Formula  System  Method  Remark  O 1s BE shift (initial state only) vs. mean O BE of the defect-free film [eV]  Initial-state O 1s core-level binding energy shift relative to the same atom in the defect-free structure [eV]
amorphous InGaZnO4  O atom (bonded to 2 In, 1 Ga and 1 Zn; to 3 In and 1 Ga without the defect; 2.31 Å from the defect) at an O vacancy (charge +2; the missing O was bonded to 1 In and 3 Zn; nearest metals Zn at 2.0 Å, In at 2.2 Å, Zn at 2.4 Å, Zn at 2.7 Å and Zn at 3.3 Å)  r2SCAN  not checked against measurements; a learned potential made the glass; includes a lasting rearrangement of the glass; without the cell's charged background, about 0.2 eV higher per unit of positive charge; with the core hole its sign may differ  0.28  0.49